PBEsol predicts that Ti4NbGa3 [I4/mcm, no. 140] has a D(E) averaged from about 0.4 eV below to about 0.4 eV above EF of 1.014 states/eV per atom, a near-EF spin polarization of -3.53 % and a maximum local spin moment of 0.194 μB.

PBEsol gives Zr3V2Ge3 [P6_3/mcm, no. 193] a D(E) averaged from about 0.4 eV below to about 0.4 eV above EF of 0.661 states/eV per atom.